Computed values

When cubic SnPbLi2 [#216] is calculated with sX-LDA, the computed band gap Eg is 0.0 eV.
We ran PBEsol on L12 AlPt3 ((111)-plane biaxial strain: -1%) and found that its computed band gap Eg is 0.0 eV.
When cubic SnCdCa2 [#225] is calculated with LDA, the computed band gap Eg is 0.0 eV.
When orthorhombic GaRu8Ge2 [#71] is calculated with PBEsol, the computed band gap Eg is 0.0 eV.
When monoclinic Zn4SiGe3O12 [#8] is calculated with r2SCAN, the computed band gap Eg is 3.3 eV.
When cubic GaNiPdSc [#216] is calculated with r2SCAN, the computed band gap Eg is 0.0 eV.
We ran r2SCAN on trigonal Sn6Cu4AuCo [#164] and found that its computed band gap Eg is 0.0 eV.
We ran HSE06 on rhombohedral Hg7CdTe8 [#160] and found that its computed band gap Eg is 0.0 eV.
When monoclinic Sr5O4Se [#12] is calculated with HSE06, the computed band gap Eg is 3.0 eV.
We ran HSE06 on tetragonal Ag2MgF8 [#97] (remark: doubtful: two programs disagree under PBEsol) and found that its computed band gap Eg is 3.2 eV.
When rhombohedral HgRb2Cs2Sb2 [#166] ((0001)-plane biaxial strain: -1%) is calculated with HSE06, the computed band gap Eg is 1.3 eV.
When monoclinic Al2GaTe3 [#12] is calculated with r2SCANh, the computed band gap Eg is 2.2 eV.
When Hf2V3Rh [R-3m] (-1% biaxial strain in the (0001) plane) is calculated with r2SCAN+SOC, the computed band gap Eg is 0.0 eV.
When rhombohedral AlYB2O6 [#148] is calculated with r2SCANh, the computed band gap Eg is 7.2 eV.
We ran sX-LDA on tetragonal AlCoNbLi [#131] and found that its computed band gap Eg is 0.0 eV.
We ran r2SCAN0 on trigonal Hg7CdS5Se3 [#156] and found that its computed band gap Eg is 0.9 eV.
We ran HSE06 on trigonal Zn4HgMg3Se8 [#156] and found that its computed band gap Eg is 1.5 eV.
We ran HSE06 on ScAgSnS4 [Imma] and found that its computed band gap Eg is 1.0 eV.
When trigonal Al6N4PAs [#156] (with the lattice vectors of Ga6N4PAs) is calculated with optB88-vdW, the computed band gap Eg is 0.0 eV.
We ran PBEsol on rhombohedral Zn2SeTe [#160] (R3m-ordered, unlike-pair fraction 50%) and found that its computed band gap Eg is 0.5 eV. Experiment gives ZnSe0.5Te0.5 (alloy, F-43m) a band gap of 2.12 eV.
When monoclinic AlTlPAs [#8] (with the lattice vectors of InAlPAs) is calculated with M06, the computed band gap Eg is 1.7 eV.
We ran PBEsol on Pt3AgAu [Cm] (Cm order) and found that its computed band gap Eg is 0.0 eV.
When triclinic C10H14O4Pt [#2] ((001)-plane biaxial strain: -2.4%) is calculated with DD-RSH-CAM, the computed band gap Eg is 5.4 eV.
We ran PBEsol on hexagonal V2CSb [#194] and found that its computed band gap Eg is 0.0 eV.